{"formula": "cubic Al3 Sc1", "sg": "Pm3̄m", "case": "free-standing (111) slab, 0.94 nm thick,, 4 ML thick", "xc": "PBEsol on rescaled r2SCAN geometries", "density of states at the Fermi level [states/(eV atom)]": 0.617}
{"formula": "amorphous Ga-Zn oxide (Ga:Zn = 5:1)", "case": "Ga atom (neighbours O at 1.82, 1.85, 1.87 and 1.87 Å; nearest metal Ga at 2.79 Å; 4.12 Å from the defect) at an O vacancy (charge +1; the missing O was bonded to 3 Ga; nearest metals Ga at 1.6 Å, Ga at 2.3 Å, Ga at 2.5 Å, Ga at 2.9 Å and Ga at 3.3 Å)", "xc": "HSE06 on r2SCAN geometries", "remark": "not checked against measurements; a learned potential made the glass; it may ionize in a larger cell; this method's Ga and In couplings were 30 to 70% too small in two measured radicals; the isotropic part lacks core polarization; this form is never the stable one in HSE06", "isotropic ⁶⁹Ga hyperfine coupling [MHz]": 131, "principal ⁶⁹Ga hyperfine value (smallest in size) [MHz]": 128, "principal ⁶⁹Ga hyperfine value (middle in size) [MHz]": 128, "principal ⁶⁹Ga hyperfine value (largest in size) [MHz]": 137}
{"formula": "wurtzite ZnO with Mg on 33.3% of the cation sites", "case": "(0001) film at -3% biaxial strain, one quasi-random Zn32Mg16O48 cell, lowest unconstrained path found for polarization reversal in 48 formula units", "xc": "HSE06 on r2SCAN+rVV10 geometries", "remark": "not checked against measurements", "switching barrier [meV per formula unit]": 58.8}
{"formula": "quartz (SiO₂)", "sg": "P3₂21", "case": "nearest-neighbor Hᵢ–C(Si) pair, charge +1, atom: O with 1 C at 1.29 Å and 1 Si at 1.70 Å, 1.3 Å from the defect", "xc": "HSE06 ΔSCF on r2SCAN geometries", "remark": "such values missed their lab check", "core-level O 1s binding-energy shift (relative to the perfect crystal) [eV]": 3.02}
{"formula": "α-Al₂O₃", "case": "Liᵢ, in the q = +1 charge state", "xc": "HSE06", "distance from Li to O (the 6 nearest O) [Å]": 1.94, "stretching force constant between Li and O (the 6 nearest O) [eV/Å²]": 1.2, "distance from Li to Al (the 2 nearest Al) [Å]": 2.14, "stretching force constant between Li and Al (the 2 nearest Al) [eV/Å²]": 6.7}
{"formula": "amorphous InGaZnO4 (cooled at 3 K/ps)", "case": "O atom (bonded to 2 In and 1 Ga at 1.85 to 2.17 Å), defect-free, quenched sample 2", "xc": "LAK on r2SCAN geometries", "remark": "such values missed their lab check; a learned potential made the glass", "quadrupole coupling C_Q of ¹⁷O [MHz]": 3.88}
{"formula": "third transition state in the aqueous cleavage of the Si-N bond of Si(OH)3-N(CH3)2 (a cluster model of SiCN) by water (helped by H3PO4)", "case": "3 further explicit waters, etchant at 1 mol/L, associative path; at this point: Si-N breaks and H transfer", "xc": "ωB97M-V/SMD//B3LYP-D4", "Si-N Wiberg bond order (bond to the leaving group)": 0.12, "intrinsic atomic orbital charge on the central Si [e]": 1.92, "intrinsic atomic orbital charge on the leaving N [e]": -0.51}
{"formula": "amorphous HfO2 with 6.7 OH per nm²", "case": "MoCl5 adsorbed, 1.19 nm² cell, gas at 10 Pa", "xc": "transition-state theory on rev-vdW-DF2//r2SCAN+rVV10", "remark": "not checked against measurements; includes a rearrangement of the surface; one patch of a glass that a learned potential made", "log10 of the equilibrium fractional coverage by the intact molecule, ignoring reactions (250 °C)": 0.0}
{"formula": "adsorbed TaCl₄ on Al-terminated Al₃Ta(110)", "xc": "RPBE//rev-vdW-DF2", "remark": "the same calculation in rev-vdW-DF2 missed its lab check on binding energies; the program warned about an electronic state", "harmonic free energy of adsorption at 10 Pa (200 °C) [eV]": -0.46, "harmonic free energy of adsorption at 10 Pa (300 °C) [eV]": -0.17, "harmonic free energy of adsorption at 10 Pa (400 °C) [eV]": 0.12}
{"formula": "a-Si₃N₄ (NH₂ areal density = 4.3 nm⁻², NH areal density = 4.3 nm⁻²)", "case": "etch step (*N)3Si(NH2) + HF(g) → (*N)3SiF + NH3(g) (HF replacing NH2), reacting Si initially has N nearest neighbors at 1.73, 1.73, 1.79 and 1.79 Å and loses its bond to the one at 1.73 Å, 1.16 nm² cell", "xc": "transition-state theory on HSE06-D3(BJ)//r2SCAN+rVV10", "remark": "r2SCAN+rVV10 missed its lab check on barriers; its edge-sharing tetrahedra may be unusually reactive; one patch of a glass that a learned potential made; one site of one small amorphous model; the surface is metastable, as it has a lower form", "log10 of the rate of crossing the barrier in s⁻¹ (from the gas at 1 Torr, per free site, 250 °C)": -0.4, "log10 of the rate of crossing the barrier in s⁻¹ (from the gas at 1 Torr, per free site, 600 °C)": 0.7, "log10 of the rate constant of crossing the barrier in s⁻¹ (from the adsorbed state, 25 °C)": -7.8, "log10 of the rate constant of crossing the barrier in s⁻¹ (from the adsorbed state, 250 °C)": 0.9, "log10 of the rate constant of crossing the barrier in s⁻¹ (from the adsorbed state, 600 °C)": 5.4}
{"formula": "gaseous ZrH2F", "case": "name: fluorodihydridozirconium", "xc": "ωB97M-V//ωB97X-D3(BJ)", "remark": "not checked against measurements; a ground state's spin is unsure", "adiabatic electron affinity [eV]": 0.75, "anion vertical detachment energy [eV]": 0.86}
{"formula": "cyclo[CCCH(O)CHCH] adsorbed on Mo(321)", "xc": "RPBE//rev-vdW-DF2", "remark": "the same calculation in rev-vdW-DF2 missed its lab check", "formation energy (against H2O(g), CH4(g) and H2(g)) [eV]": 5.90}
{"formula": "diamond cubic Si", "sg": "Fd3̄m", "case": "Co(Si), ground-state structure at each charge state q", "xc": "HSE06", "transition level above the valence band top at a hydrostatic volume change of -1.5% (-1/-2) [eV]": 0.941, "transition level above the valence band top at a hydrostatic volume change of +1.5% (-1/-2) [eV]": 0.909, "transition level above the valence band top at -1% strain under uniaxial stress along [110] in the most favourable orientation (-1/-2) [eV]": 0.918, "transition level above the valence band top at +1% strain under uniaxial stress along [110] in the most favourable orientation (-1/-2) [eV]": 0.918}
{"formula": "polar orthorhombic (Pca21) HfO2 with Co on 9.38% of the cation sites and compensating vacancies on 4.69% of the O sites", "case": "stress-free, one quasi-random Hf29Co3O61 cell, single domain, axis 1 the long one and 3 along the polarization as counted from fluorite", "xc": "HSE06", "remark": "not checked against measurements", "elastic constant C11 [GPa]": 326, "elastic constant C22 [GPa]": 378, "elastic constant C33 [GPa]": 381, "elastic constant C23 [GPa]": 125, "elastic constant C13 [GPa]": 104, "elastic constant C12 [GPa]": 130}
{"formula": "amorphous Ga-Zn oxide (Ga:Zn = 1:2)", "case": "O atom (bonded to 1 Ga and 3 Zn; 2.73 Å from the defect) at interstitial H (charge +1; as a hydroxyl; nearest metals Ga at 2.4 Å, Zn at 2.4 Å, Zn at 2.4 Å, Zn at 2.7 Å and Zn at 2.9 Å)", "xc": "LAK on r2SCAN geometries", "remark": "such values missed their lab check; a learned potential made the glass; includes a lasting rearrangement of the glass", "quadrupole coupling C_Q of ¹⁷O [MHz]": 3.39}
{"formula": "dissociative electron attachment to gas-phase Al(CF₃)Cl yielding Al(CF₃)⁻ + Cl", "xc": "B2GP-PLYP-D3(BJ)//ωB97X-D3(BJ)", "remark": "not checked against measurements", "thermochemical threshold energy at 0 K [eV]": 2.79}